HSE06 hybrid DFT predicts that copper-site gold (next to 2 Cu and 10 Pd) in Cu3 Pd5 (Cmmm, no. 65) (1-in-12 replacement) has a density of electronic states g(E) within roughly 0.4 eV on either side of the Fermi level of 0.509 states/eV per atom.

r²SCAN+rVV10 predicts that a neutral cobalt-on-titanium antisite (12-fold site) in Co1 Se2 Ti6 (P31m, no. 157) (cell size N_atoms = 27) has a density of electronic states g(E) within roughly 0.4 eV on either side of the Fermi level of 0.753 states/eV per atom.

BEEF-vdW gives titanium-site niobium in Co4 Ir1 Ti1 (F4̄3m, no. 216) (doped with 25% niobium) a density of electronic states g(E) within roughly 0.4 eV on either side of the Fermi level of 1.252 states/eV per atom, a spin polarisation of the electronic states near the Fermi level of -55.47 %, a total spin moment per cell of 23.62 μB and a largest local spin magnetic moment μ_spin of 1.498 μB.

OFR2 predicts that a neutral gold-on-magnesium antisite (next to 2 Au and 10 Mg) in Au1 Mg7 (Fm3̄m, no. 225) (cell size N_atoms = 64) (remark: doubtful) has a density of electronic states g(E) within roughly 0.4 eV on either side of the Fermi level of 0.474 states/eV per atom.